Formula & Space group & Case & Functional & Remark & Result \\
\hline
Mg3CdO4 & Cmmm & - & DFT-r2SCAN & - & crystallographic density D_x 5.00 g/cm^3; signed distance to the hull of all other phases (positive above) 77 meV per atom; E_coh per atom 4.66 eV/atom \\
BrMg₂P₃ & C2/c & - & DFT-r2SCAN & - & volume per atom 22.8 Å³ per atom \\
O₄Sn₂Th & I4/mmm & - & r²SCAN+rVV10 & - & G 44 GPa; Young's modulus 106 GPa \\
C₅Ti₄W & P6₃/mmc & - & DFT-r2SCAN & - & bulk elastic modulus 290 GPa \\
MgMoN2 & P-6m2 & - & DFT-r2SCAN & - & crystallographic density D_x 6.32 g/cm^3; signed distance to the hull of all other phases (positive above) 42 meV per atom; E_coh per atom 5.25 eV/atom \\
Ga₂N₄SnZn & I4̄2m & - & DFT-HSE06 & - & calculated smallest direct gap 1.90 eV; calculated E_g^SOC 1.90 eV \\
Bi(TeO3)I & Pmn21 & - & DFT-HSE06 & - & magnetic moment 0.00 μB/atom \\
Cr₃N₆Sc₂ & P6₃/mcm & - & DFT-r2SCAN & - & crystallographic density D_x 5.20 g/cm^3; signed distance to the hull of all other phases (positive above) 246 meV per atom; E_coh per atom 5.33 eV/atom; density of states at the Fermi level 0.03 per eV per atom \\
α-HNaO & - & - & r²SCAN+rVV10 & - & area-normalized exfoliation energy 19.3 meV Å⁻² \\
Fe₄Si₃Ti & Im3̄m & - & DFT-r2SCAN & - & crystallographic density D_x 6.90 g/cm^3; signed distance to the hull of all other phases (positive above) 7 meV per atom; E_coh per atom 5.08 eV/atom \\
Bi3Sb2Cl15 & Cc & - & DFT-HSE06 & - & calculated smallest direct gap 3.67 eV; calculated E_g^SOC 3.11 eV \\
Al₅Li₃Te₈(101) & P1 & - & r²SCAN+rVV10 & may be polar & surface energy γ 0.50 J/m2 \\
CuAsTe & Pbcn & - & DFT-r2SCAN & - & volume per atom 24.7 Å³ per atom \\
RhPd3SnTe & Pmn21 & - & r²SCAN+rVV10 & - & formation enthalpy -0.38 eV/atom \\
CuIn₃₆NaNi₁₇Sn₅ & P1 & - & DFT-r2SCAN & - & signed distance to the hull of all other phases (positive above) 22 meV per atom \\
BeS₂Zn & R3m & - & DFT-r2SCAN & - & formation enthalpy -1.05 eV/atom \\
Mo₂Ru₂Ti₃ & R3̄m & - & DFT-r2SCAN & - & signed distance to the hull of all other phases (positive above) 49 meV per atom; density of states at the Fermi level 0.35 per eV per atom \\
CuNi₇Si₄ & Pm & - & DFT-r2SCAN & - & G 69 GPa; Young's modulus 187 GPa \\
Ca₆Cu₂₂Ga & Fm3̄m & interstitial hydrogen atom & DFT-r2SCAN & in a cell of 29 atoms & binding energy of a single interstitial H atom 1.06 eV; V(host + one H atom) − V(host) -5.2 Å3 \\
CsIrTe₂ & R3̄m & - & G0W0 with spin-orbit coupling & - & calculated energy gap 1.39 eV \\
YSbSe2 & R-3m & - & r²SCAN+rVV10 & - & magnetic moment 0.00 μB/atom \\
columbite-type NiO₆V₂ & - & - & r²SCAN+U & the magnetic order is undecided & maximum on-site magnetic moment 1.67 Bohr magnetons; J_s 0.26 T; energetic preference for ferromagnetism over the lowest-lying alternative ordering 0.0 meV per magnetic atom \\
Cd₄O₉Ta₂(001) & P2₁/c & - & DFT-r2SCAN & - & surface energy γ 1.13 J/m2 \\
CaCs₂H₄ & I4/mmm & - & r²SCAN+rVV10 & - & formation enthalpy -0.48 eV/atom \\